DFT results

Calculations on TaPbCsO5 in C2/m with r²SCAN yield a calculated least direct gap of 1.85 eV.
Calculations on Al2Au2Na in I4/mmm with r²SCAN yield a magnetic moment of 0.0 μB per atom.
Calculations on PuAl2CeO6 in I-42m with r²SCAN+U yield a magnetic moment of 0.6 μB per atom.
Calculations on MgCsSF in Cmcm with HSE yield a calculated band gap of 3.5 eV.
With GGA-PBE, we obtain for Zn3Ni4La2 in R-3m a magnetic moment of 0.0 μB per atom.
Calculations on ZrTi3Fe8 in P-4m2 with r²SCAN yield a largest atomic moment of 2.51 μB, a magnetisation of 0.97 T and a size of the spin polarisation at Fermi level of 6 %.
Calculations on chalcopyrite GaLiSe2 with r²SCAN+rVV10 yield a density of 4.24 g/cm³, an energy above competing phases of -75 meV/atom and a cohesive energy of 3.56 eV/atom. Measurements on GaLiSe2 (Pna21) find a density of 4.24 g/cm³ (single crystal, calculated from X-ray cell).
With HSE, we obtain for LuYN2 in P4/mmm a calculated band gap of 1.0 eV.
Calculations on CuYSe2 in Pnma with r²SCAN yield a density of 5.49 g/cm³, an energy above competing phases of 13 meV/atom and a cohesive energy of 4.69 eV/atom. As measured, CuYSe2 (trigonal, P-3) has a density of 5.57 g/cm³ (X-ray).
Calculations on YMn3Al4O12 in Im-3 with r²SCAN+U yield a density of 4.98 g/cm³ and an energy above competing phases of -3 meV/atom.
Calculations on Sn2InK in P2_12_12_1 with r²SCAN yield a formation energy of -0.3 eV per atom.
Calculations on calcite CaCO3 in R-3c with GGA-PBE yield a formation energy of -2.3 eV per atom. Measurements on it find a formation enthalpy of -1206.9 kJ/mol, or -2.5017 eV/atom (298 K).
With r²SCAN, we obtain for LiBa2CuN2 in P42/mnm a shear modulus of 24 GPa and a Young's modulus of 63 GPa.
Calculations on CsCl-type AgGd in Pm-3m with r²SCAN yield a bulk modulus of 68 GPa.
With GGA-PBE, we obtain for full-Heusler SnHfCo2 a density of 11.24 g/cm³, an energy above competing phases of -12 meV/atom, a cohesive energy of 5.28 eV/atom and a states at Fermi level of 0.21 per eV per atom. When it is measured, the density is 11.56 g/cm³ (AlCu2Mn type, X-ray density).
With r²SCAN, we obtain for MoZrP4 in Cm a density of 5.25 g/cm³, an energy above competing phases of 127 meV/atom, a cohesive energy of 4.84 eV/atom and a states at Fermi level of 0.03 per eV per atom.
With HSE, we obtain for GaNaCs2F6 in Fm-3m a formation energy of -2.9 eV per atom.
With r²SCAN, we obtain for ZnAg2La2 in P4/mbm a volume of 26 Å³ per atom.
With r²SCAN, we obtain for FeCs2GeTe4 in C2 a magnetic moment of 0.5 μB per atom.
With HSE, we obtain for TaTlB2O6 in Pmn2_1 a calculated band gap of 5.0 eV.
Calculations on Cr3Lu2O12 in I-4 (no spin) with r²SCAN+U yield a volume of 24 Å³ per atom.
With r²SCAN, we obtain for ScLiSiO4 in C2/m a shear modulus of 29 GPa and a Young's modulus of 76 GPa.
With vdW-DF-cx, we obtain for CaAgTeF in P4/nmm a magnetic moment of 0.0 μB per atom.
Calculations on PbNiGd in P-62m with r²SCAN yield a magnetic moment of 2.4 μB per atom.